DFT results

diamond cubic silicon in Fd-3m, no. 227, Oᵢ–As_Si, charge state +1, Cs symmetry by HSE06 at r2SCAN's lattice => mean distance from O to 2 Si neighbours (for the defect's O, 64-site cell, one k-point) 1.611 Å
4H-silicon carbide in P6₃mc, no. 186, P_C–O_C, 4H, q = +1, C1 defect symmetry by PBEsol at r2SCAN's lattice => mean distance from O to 2 Si neighbours (for the defect's O) 1.698 Å
β-silicon nitride in P6₃/m, no. 176, O_N–O_N, C1-symmetric defect with net charge 0 by RPBE at r2SCAN's lattice (remark: the structure may be metastable in r2SCAN) => mean distance from O to 2 Si neighbours (for the defect's O with the shorter distance to its nearest Si) 1.629 Å, mean distance from O to 2 Si neighbours (for the defect's O with the longer distance to its nearest Si) 1.652 Å